Within B3LYP-D4/C-PCM with no outer waters, [Pt(C₃H₄N₂)₂(H₂O)₂]²⁺(aq) (square planar, singlet, ligand bound by 2 ring N, protonated at ring N ×2; ligand, in any protonation state: pyrazole) is found to have a highest harmonic frequency of 3770 cm-1.

the uncharged aqueous species [Pt(C₅H₇O₂)(OH)₃(H₂O)₂] (octahedral, singlet, ligand bound by 1 C; ligand, in any protonation state: acetylacetonate) was studied in B3LYP-D4/C-PCM with no outer waters, where its highest harmonic frequency equals 3792 cm-1.